According to r2SCAN+rVV10 and r2SCAN, CaAu₂F₁₂ (P4̄m2) has a mean optical dielectric constant of 2.55.